First-principles data

Q: What does LDA give for Yb-doped monoclinic HfO2 (P21/c) with Yb on 12.5% of cation sites and charge-compensating vacancies on 3.12% of O sites (stress-free, one quasi-random Hf28Yb4O62 cell) (remark: not checked against measurements; 4f levels left out)?
A: The calculated band gap (counting any defect levels) is 3.6 eV.

Task: estimate the HSE06 on r2SCAN+rVV10 geometries result for ZrO2 + 12.5 at.% Y + 12.5 at.% Ta (cation basis), orthorhombic Pbca, antipolar (stress-free, one quasi-random Zr24Y4Ta4O64 cell) (remark: not checked against measurements).
Answer: calculated band gap (counting any defect levels) 5.1 eV

Task: estimate the HSE06 on r2SCAN+rVV10 geometries result for the 4H phase of LaInO3 (stress-free, space group P31c) (remark: not checked against measurements; the 4H hexagonal cell is probably only metastable; the 4H hexagonal cell's phonons weren't tested).
Answer: calculated band gap 4.5 eV

Q: What does HSE06 give for polar orthorhombic (Pca21) ZrO2 (stress-free)?
A: The calculated band gap is 5.6 eV.

Q: What does HSE06 on r2SCAN+rVV10 geometries give for polar orthorhombic (Pca21) Hf0.5Zr0.5O2 with Ga on 6.25% of the cation sites and compensating vacancies on 1.56% of the O sites ((111) film at +1% biaxial strain, one quasi-random Hf15Zr15Ga2O63 cell) (remark: not checked against measurements)?
A: The calculated band gap (counting any defect levels) is 5.1 eV.

Task: estimate the LDA result for ZrO2 + 12.5 at.% Y + 6.25 at.% Mo (cation basis), orthorhombic Pbca, antipolar (stress-free, one quasi-random Zr26Y4Mo2O64 cell) (remark: not checked against measurements).
Answer: calculated band gap (counting any defect levels) 1.9 eV

Q: What does DD-PBE0 on r2SCAN+rVV10 geometries give for rutile TiO2 with 1 Mg for Ti and 1 O vacancy in 8 formula units (lowest arrangement found, stress-free, space group Cm) (remark: not checked against measurements)?
A: The calculated band gap is 3.6 eV.

Task: estimate the r²SCAN result for the noncentrosymmetric orthorhombic Pca2₁ polymorph of HfO2 (clamped to the polar phase's (101) plane at +1% biaxial strain, in its own lowest orientation) (remark: not checked against measurements).
Answer: calculated band gap 5.0 eV

Q: What does TASK on r2SCAN+rVV10 geometries give for Al0.86Sc0.14N (wurtzite, bulk) (ordered alloy with zigzag chains of the rarer cation, stress-free) (remark: not checked against measurements)?
A: The calculated band gap is 4.5 eV.

Task: estimate the HSE06 on r2SCAN+rVV10 geometries result for polar orthorhombic (Pca21) Hf0.5Zr0.5O2 with Mg on 3.12% of the cation sites and compensating vacancies on 1.56% of the O sites ((001) film at +3% biaxial strain, one quasi-random Zr16Hf15MgO63 cell) (remark: not checked against measurements).
Answer: calculated band gap (counting any defect levels) 5.2 eV

Q: What does HSE06 give for tetragonal (P42/nmc) HfO2 with La on 6.25% of the cation sites, compensating vacancies on 1.56% of the O sites and uncompensated vacancies on 3.12% of the O sites (stress-free, one quasi-random Hf30La2O61 cell) (remark: not checked against measurements; the tetragonal cell is distorted, and is tetragonal only on average)?
A: The calculated band gap (counting any defect levels) is 1.8 eV.

Task: estimate the LDA result for Ba-alloyed SrTiO3 perovskite with 1 Ba on the Sr sublattice per 4 formula units ((110) film at -2% biaxial strain, space group Pmm2) (remark: not checked against measurements; for one orientation of the dopants).
Answer: calculated band gap 1.9 eV

Task: estimate the HSE06 on r2SCAN+rVV10 geometries result for wurtzite AlN, 180° domain wall, (31-40) wall plane (an IDB* with a kink every 3½ cells, whose step moves those kinks, at +2% biaxial strain across the polar axis) (remark: not checked against measurements; small changes of the gap are unreliable).
Answer: calculated band gap (of a single domain, on the supercell's k-mesh) 5.2 eV, calculated band gap (with the walls, on the supercell's k-mesh) 5.1 eV, valence band edge relative to a single domain's 0.08 eV and conduction band edge relative to a single domain's -0.03 eV

Q: What does r2SCAN+rVV10 give for Hf0.5Zr0.5O2:Ga,Ta (3.12 and 3.12 cat%, respectively) in the monoclinic P21/c phase (stress-free, one quasi-random Hf15Zr15GaTaO64 cell) (remark: not checked against measurements)?
A: The calculated band gap (counting any defect levels) is 4.1 eV.

Q: What does HSE06 on r2SCAN+rVV10 geometries give for the antipolar Pbca phase of ZrO2 with 6.25% Si substitution on the cation sublattice (clamped to the polar phase's (111) plane at 0% biaxial strain, in its own lowest orientation, one quasi-random Zr30Si2O64 cell) (remark: not checked against measurements)?
A: The calculated band gap (counting any defect levels) is 5.1 eV.

Q: What does HSE06 give for monoclinic (P21/c) Hf0.75Zr0.25O2 with Ba on 3.12% of the cation sites and compensating vacancies on 1.56% of the O sites (stress-free, one quasi-random Hf23Zr8BaO63 cell) (remark: not checked against measurements)?
A: The calculated band gap (counting any defect levels) is 5.5 eV.